DFT results

At the r2SCAN+U level, Cs16Li16Co7BO32 (P1) shows an energy of formation of -1.7 eV/atom.
According to r2SCAN+rVV10, LiSn2Te3 (lithium tin telluride) (P-3m1, #164) has an energy of formation of -0.5 eV/atom.
According to r2SCAN+rVV10, Al7BeLi3MgSb4Te8 (P1, #1) has an energy of formation of -0.6 eV/atom.
According to HSE06+D3, Ba2CuFMgO2Te (P4/nmm, #129) has an energy of formation of -2.5 eV/atom.
At the r2SCAN meta-GGA level, the Hf-Cd compound HfCd (P4/nmm, #129) shows an energy of formation of -0.1 eV/atom.
According to DFT-LDA, BaAl2As2 (barium aluminum arsenide) (P21/c, #14) has an energy of formation of -0.7 eV/atom.
At the r2SCAN meta-GGA level, GeN2Y3 (P63/mmc, #194) shows an energy of formation of -1.5 eV/atom.
At the r2SCAN meta-GGA level, AsF6K (R-3m, #166) shows an energy of formation of -2.6 eV/atom.
According to r2SCAN meta-GGA, Tb2C2Te (C2/c) has an energy of formation of -0.9 eV/atom.
According to r2SCAN meta-GGA, Ni4Ga3Ge (Im-3m) has an energy of formation of -0.3 eV/atom.
At the r2SCAN+U level, AlBO5V2 (Pbam, #55) shows an energy of formation of -2.7 eV/atom.
At the r2SCAN meta-GGA level, Ca3PbS4 (C2/m) shows an energy of formation of -2.0 eV/atom.
According to r2SCAN0, Sr16AuZr7O32 (strontium gold zirconium oxide) (P-1, #2) has an energy of formation of -3.2 eV/atom.
At the r2SCAN meta-GGA level, MnIn14TcO24 (manganese indium technetium oxide) (P-1, #2) shows an energy of formation of -1.8 eV/atom.
Experiment gives MgFe2O4 (magnesioferrite, Fd-3m) a formation enthalpy of -2.1343 eV/atom (298.15 K). At the r2SCAN meta-GGA level, MgFe2O4 (magnesium iron oxide) (P2/c, #13) shows an energy of formation of -2.1 eV/atom.
At the r2SCAN meta-GGA level, B2Co2Si (Immm, #71) shows an energy of formation of -0.1 eV/atom.
According to r2SCAN meta-GGA, Rb3Sc8S12 (rubidium scandium sulfide) (P-3m1, #164) has an energy of formation of -2.1 eV/atom.
At the r2SCAN meta-GGA level, Al8OsW11O48 (aluminum osmium tungsten oxide) (P2, #3) shows an energy of formation of -2.5 eV/atom.
According to r2SCAN meta-GGA, Mn4SnSe8 (manganese tin selenide) (F-43m, #216) has an energy of formation of -0.6 eV/atom.
At the r2SCAN meta-GGA level, Be4TeO7 (F-43m) shows an energy of formation of -2.4 eV/atom.
At the r2SCAN+rVV10 level, Sr2SnSe3 (strontium tin selenide) (C2/m, #12) shows an energy of formation of -1.7 eV/atom.
According to r2SCAN meta-GGA, Zn19Hf3Zr16NbN40 (Cm) has an energy of formation of -1.1 eV/atom.
At the r2SCAN+rVV10 level, GeRhRuTe3 (P21, #4) shows an energy of formation of -0.3 eV/atom.
At the r2SCAN meta-GGA level, Ge2SrTeY2 (Pmmn, #59) shows an energy of formation of -1.2 eV/atom.
According to HSE06+D3, In3P3S8Se4 (C2, #5) has an energy of formation of -0.4 eV/atom.
At the r2SCAN meta-GGA level, CaO4Rb2Si (Pca21, #29) shows an energy of formation of -2.7 eV/atom.
At the HSE06 hybrid DFT level, HgSi2O4 (R-3m) shows an energy of formation of -2.5 eV/atom.
At the r2SCAN meta-GGA level, the Au-Cd compound Au2Cd (Cmcm, #63) shows an energy of formation of -0.2 eV/atom.
According to r2SCAN meta-GGA, KTi5O4Te2 (P4/mmm) has an energy of formation of -2.2 eV/atom.
At the HSE06 hybrid DFT level, AlO5PV (C2/c, #15) shows an energy of formation of -2.7 eV/atom.
At the r2SCAN meta-GGA level, RhZr2Te6 (rhodium zirconium telluride) (R-3m, #166) shows an energy of formation of -0.8 eV/atom.
According to r2SCAN meta-GGA, Ca2Ti3Ge4 (calcium titanium germanide) (P21/c, #14) has an energy of formation of -0.7 eV/atom.